Compound & Space group & Case & Theory & Theoretical E$_{g}$ [eV] & experiment \\
\hline
BeTe (beryllium telluride) & F$\bar{4}$3m & -1.6% biaxial strain in the (001) plane & DFT-PBE & 2.84 & unstrained BeTe (F-43m): band gap = 2.8 eV \\
InN (indium(III) nitride) & - & at 1.5 GPa & HSEsol & 0.72 & InN (P63mc) at ambient pressure: band gap = 0.69 eV \\